1. EuMoO₄Br (space group C2/m): r²SCAN ΔH_f -2.4 eV atom⁻¹
2. Rb₄CdV₅O₁₅Cl (space group P4): r²SCAN ΔH_f -2.5 eV atom⁻¹
3. K₂Bi₂MnTe₅ (space group Cm): r²SCAN ΔH_f -0.7 eV atom⁻¹
4. K3Na3Lu8O15 (space group P3m1): r2SCANh ΔH_f -3.1 eV atom⁻¹
5. LaAl(BO₃)₂ (space group C2), no spin: r2SCAN+rVV10 ΔH_f -3.1 eV atom⁻¹
6. ScNbCo₄ (space group F-43m): LDA ΔH_f -0.3 eV atom⁻¹
7. MgF₂·5H₂O (space group P-1): r2SCAN+D3 ΔH_f -1.5 eV atom⁻¹
8. RbV₃O₆ (space group P-1): r2SCAN+U ΔH_f -2.4 eV atom⁻¹
9. KAs₂F₇ (space group Imm2): r2SCAN+rVV10 ΔH_f -2.5 eV atom⁻¹
10. MgVO₃ (space group C2/m): r2SCAN+U ΔH_f -2.7 eV atom⁻¹
11. Cu₃AlS₄ (space group Pmn2₁): r2SCAN+rVV10 ΔH_f -0.6 eV atom⁻¹
12. Ba₅Al₁₆S₂₉ (space group P1): HSEsol ΔH_f -1.5 eV atom⁻¹
13. K₂NiO₂ (space group I4/mmm): r2SCAN+rVV10 ΔH_f -1.4 eV atom⁻¹
14. CsFeO₂ (space group I-4): r2SCAN+U ΔH_f -1.6 eV atom⁻¹
15. Cs3NaPb8O18 (space group P63/mmc): r2SCAN+rVV10 ΔH_f -1.2 eV atom⁻¹
16. RbGa4As2 (space group Cmce): r2SCAN+rVV10 ΔH_f -0.3 eV atom⁻¹
17. Y₇Fe₁₄Co₈C (space group Fm-3m): r²SCAN ΔH_f -0.1 eV atom⁻¹
18. Au3ZnAl3 (space group R3c): PBE ΔH_f -0.3 eV atom⁻¹
19. LuAuSe₂ (space group C2/m): r2SCAN+rVV10 ΔH_f -1.2 eV atom⁻¹
20. HfFeP (space group Pnma), no spin: r²SCAN ΔH_f -0.9 eV atom⁻¹
21. La₃Rh₃B₂ (space group P-62m), no spin: r²SCAN ΔH_f -0.5 eV atom⁻¹
22. GdNbO4 (space group C2/c): r2SCAN+rVV10 ΔH_f -3.5 eV atom⁻¹
23. KLiTe (space group P4/nmm): r2SCAN+rVV10 ΔH_f -1.3 eV atom⁻¹
24. AgBO2 (space group I-42d): r²SCAN ΔH_f -1.6 eV atom⁻¹